First-principles data

[DFT-PBE] GeSi2N4 (Pm), uniaxially strained by +0.5% along [010]: average volume per atom = 11.3 Å^3/atom